Calculated properties

Q: What does r2SCAN molecular dynamics give for a recoiling Al atom in Al2O3 (corundum structure, bonded to 6 O, 190-atom cell at 0 K, kicked about 3° off [000-1], 61° from pointing at a bonded neighbour, on a line that passes 0.2 Å from the Al atom 3.8 Å ahead, one trajectory after a recoil of 15.7 eV)?
A: The time of maximum E$_{pot}$ is 30.4 fs, the PKA displacement at the potential energy maximum is 2.33 angstrom, the Al–Al distance of closest approach in the simulation cell is 1.89 angstrom, the minimum Al–O distance reached in the cell is 1.60 angstrom and the O–O distance of closest approach in the simulation cell is 2.32 angstrom.

Task: estimate the r2SCAN molecular dynamics result for the N primary knock-on atom (PKA) in cubic BN (F-43m) (E$_{recoil}$ = 29.7 eV, single run, T = 0 K, N = 184 atoms, CN = 4 (B), PKA direction [1 0.08 0.09], 55° off the PKA→B bond vector, impact parameter b = 0.5 Å to N 3.6 Å ahead).
Answer: time of maximum E$_{pot}$ 25.8 fs, PKA displacement at the potential energy maximum 2.35 angstrom, B–B distance of closest approach in the simulation cell 2.22 angstrom, minimum B–N distance reached in the cell 1.26 angstrom and N–N distance of closest approach in the simulation cell 1.15 angstrom

Q: What does r2SCAN molecular dynamics give for the Ga primary knock-on atom (PKA) in hexagonal GaN (P6$_3$mc) (hexagonal wurtzite lattice, struck atom bound to 4 nitrogen atoms, cell of 192 atoms at 0 K, knocked towards one of them at roughly 3° to the bond line, 3° from heading straight for a bonded atom and 108° from the hexagonal axis, initial line of flight missing the nitrogen atom 1.9 Å ahead by 0.1 Å, a single recoil of 27.1 eV)?
A: The time of maximum E$_{pot}$ is 103.2 fs, the PKA displacement at the potential energy maximum is 2.41 angstrom, the Ga–Ga distance of closest approach in the simulation cell is 2.07 angstrom, the minimum Ga–N distance reached in the cell is 1.42 angstrom and the N–N distance of closest approach in the simulation cell is 1.18 angstrom.

Task: estimate the r2SCAN molecular dynamics result for the N primary knock-on atom (PKA) in Si$_2$N$_2$O (sinoite structure, c < b < a, PKA bonded to 3 Si, 200-atom supercell, 0 K, recoil along [0.71 -0.33 1], 32° from the direction to a bonded neighbor, impact parameter 0.9 Å with the Si atom 1.4 Å ahead, single trajectory, PKA energy 29.7 eV).
Answer: time of maximum E$_{pot}$ 49.8 fs, PKA displacement at the potential energy maximum 4.87 angstrom, N–N distance of closest approach in the simulation cell 2.05 angstrom, minimum N–O distance reached in the cell 1.41 angstrom, minimum N–Si distance reached in the cell 1.23 angstrom and O–O distance of closest approach in the simulation cell 2.31 angstrom

Task: estimate the r2SCAN molecular dynamics result for the Al primary knock-on atom (PKA) in AlF$_3$ (α-AlF$_3$, CN = 6 (F), 176 atoms, 0 K, knock-on along the Miller–Bravais direction [-0.73 1 -0.27 0.68], 43° from the closest bond, miss distance 0.8 Å to the F atom 3.6 Å in front, one MD run with 29.7 eV PKA energy).
Answer: time of maximum E$_{pot}$ 58.0 fs, PKA displacement at the potential energy maximum 3.61 angstrom, Al–Al distance of closest approach in the simulation cell 2.28 angstrom, minimum Al–F distance reached in the cell 1.36 angstrom and F–F distance of closest approach in the simulation cell 1.98 angstrom